Simulation summary

| Compound | Method | Interface dipole Δ [eV] |
|---|---|---|
| bismuth oxyiodide (001) (P4/nmm)/SiGe (110) (F4̄3m) stack | r2SCAN+rVV10 | -0.11 |
| ruthenium aluminide (110) (Pm3̄m)/LaSb₅O₁₂ (101̄4) (R3̄m) stack | r2SCAN+rVV10 | -0.91 |
| BaZrN₂ (001) (P4/nmm)/boron phosphide (100) (F4̄3m) stack | r2SCAN+rVV10 | -3.17 |
| boron (101̄1) (R3̄m)/dicalcium germanide (100) (Pnma) stack | r2SCAN+rVV10 | 2.50 |